Simulation summary

Cs2AgInBrCl5 in I4mm
functional: PBEsol
incompressibility: 31 GPa

InAs, (110) film, about 9 Å thick, with P for the outermost As
functional: HSE06@PBE
theoretical band gap E_g: 1.31 eV

ordered Mg0.25Zn0.75Se in P-43m
functional: PBE
orientationally averaged effective hole mass (harmonic average): 0.284 m₀
Voigt–Reuss–Hill shear modulus: 22.81 GPa
Young's modulus E in the Hill approximation: 59.85 GPa
highest Gamma-point phonon wavenumber of the calculated cell: 286.3 1/cm
mixing energy relative to ZnSe and MgSe in the F-43m structure: 10.15 meV atom⁻¹
VRH Poisson's ratio: 0.312

PtNiGe2 in Pmc21, (1 1 0) surface, 12.4 Å thick film
functional: PBEsol
work function: 4.73 eV

cobalt aluminide in R-3m
functional: PBEsol
length of lattice vector a: 2.684 angstrom
c: 11.57 angstrom
calculated density: 5.932 g/cc
mean nearest-neighbor separation: 2.473 angstrom
shortest nearest-neighbor distance: 2.473 angstrom
expt.: CoAl (Pm-3m): density 6.04 g/cm³

1T-titanium diselenide, two-dimensional structure, 5-layer stack
functional: PBE+D3(BJ)
cleavage energy: 0.63 J m⁻²

zinc-blende ZnSe in F-43m, (110) surface, 8.1 Å film
functional: PBE
mean nearest-neighbor separation: 2.427 angstrom
separation of the film's two opposite outermost atomic planes: 6.448 angstrom
shortest nearest-neighbor distance: 2.417 angstrom

Sn2Si2SSe7 in P1
functional: PET-MAD-S 1.6 (machine-learned potential)
mean atomic volume: 28.6 Å³ per atom